DFT results

r2SCAN+SOC gives YPdGa (Pnma, No. 62) a N(E) within ~0.4 eV of E_F of 0.564 states/eV per atom.
HSE gives LuSc3Nb4Si4 (I4mm) a N(E) within ~0.4 eV of E_F of 0.632 states/eV per atom.